Calculated properties

MACE-MPA-0 (machine-learned potential) predicts that fluorite-type PtSn2 (Fm-3m, cubic) has a K_0 of 84 GPa.
PET-OMAD-S (machine-learned potential) predicts that N4VWZr2 (Cm, monoclinic) has a K_0 of 272 GPa.
EAM (force field) gives Co5AgCu2 (Pm) a K_0 of 142 GPa.
PET-OMAD-S (machine-learned potential) gives ordered TaSi0.5Ge0.5 (Pmmm, orthorhombic) a K_0 of 176 GPa.
PET-OMAD-S (machine-learned potential) predicts that As2BGa (P-4m2, tetragonal) (on the lattice of AlBAs2) has a K_0 of 87 GPa.
PET-OMAD-S (machine-learned potential) predicts that C2Lu2Mg (P-3m1, trigonal) has a K_0 of 118 GPa.
PET-MAD-S 1.6 (machine-learned potential) predicts that Al5Cu (P-3m1, trigonal) (on the lattice of TiAl5) has a K_0 of 71 GPa.
MACE-MPA-0 (machine-learned potential) predicts that IrSi4Ta3 (Pm, monoclinic) (remark: doubtful: it relaxed to a cell whose proportions differ from the given one's by over 8%) has a K_0 of 182 GPa.
GGA-PBE gives FeMn2 (P-3m1, trigonal) (remark: doubtful) a K_0 of 283 GPa.
SevenNet-l3i5 (machine-learned potential) predicts that ordered PdGe0.25Si0.75 (R3, rhombohedral) has a K_0 of 171 GPa.
GGA-PBE predicts that ordered GaP0.5Sb0.5 (P-4m2, tetragonal) has a K_0 of 56 GPa.
GGA-PBEsol gives CNNbTa (Pmm2, orthorhombic) a K_0 of 320 GPa.
CHGNet 0.3.0 (machine-learned potential) gives Li2NbO6V (R-3, rhombohedral) a K_0 of 138 GPa.
CHGNet 0.3.0 (machine-learned potential) predicts that O4TeZn (P2/c, monoclinic) has a K_0 of 98 GPa.
vdW-DF2 gives iridium a K_0 of 244 GPa. As measured, it has a bulk modulus of 360 GPa (fcc, powder, 298 K, XRD compression EoS fit).
SevenNet-l3i5 (machine-learned potential) predicts that Hg2Zn4Se3Te3 (P3m1) has a K_0 of 42 GPa.
GGA-PBEsol gives ordered LaI1.5Br1.5 (P-6, hexagonal) a K_0 of 28 GPa.
PET-MAD-S 1.6+D3(BJ) (machine-learned potential) predicts that ordered Ga0.2Al0.8As (Cm, monoclinic) has a K_0 of 70 GPa.
PET-MAD-S 1.6 (machine-learned potential) predicts that In2Ga3AlSb6 (P3m1) has a K_0 of 46 GPa.
DFT-LDA gives AsIMg2 (R3m, rhombohedral) a K_0 of 27 GPa.
PET-OMat-S (machine-learned potential) gives ThBi (Pm-3m) a K_0 of 74 GPa.
PBE+D3 predicts that Al2NP (R3m) has a K_0 of 112 GPa.
MACE-MPA-0 (machine-learned potential) predicts that BaHf2O6Sr (Pmm2, orthorhombic) has a K_0 of 160 GPa.
SevenNet-0 (machine-learned potential) predicts that AgAsO2 (C2/m) has a K_0 of 21 GPa.
DFT-LDA gives ordered Si0.5Ge0.5 (Imm2, orthorhombic) a K_0 of 86 GPa.
rigid-ion Morse (force field) predicts that CaO6ZnZr2 (P4/mmm, tetragonal) has a K_0 of 183 GPa.
PET-OMat-S (machine-learned potential) predicts that Hf2Pt2S7Se (Cm) has a K_0 of 42 GPa.
PET-OMAD-S (machine-learned potential) gives Al6As8BGa (P-42m, tetragonal) a K_0 of 72 GPa.
rigid-ion Morse (force field) gives O9SnSr3Ti2 (P4/mmm, tetragonal) a K_0 of 163 GPa.
PET-OMat-S (machine-learned potential) gives Al8LaY3 (I-42d, tetragonal) a K_0 of 72 GPa.
PET-OMat-S (machine-learned potential) gives Sr2GaTaO6 (Fm-3m) a K_0 of 161 GPa.
RPBE predicts that gold has a K_0 of 121 GPa. When it is measured, the bulk modulus is 173 GPa (fcc).